Compound  Symmetry  Method  Remark  Excess enthalpy over a mechanical mixture of P6/mmm SrCu₂Al₃ and P6/mmm CaCu₂Al₃ [meV/atom]
hexagonal SrCaCu₄Al₆  P6/mmm  PBEsol+D3(BJ)  doubtful: it includes the strain energy of another functional's geometry  2.251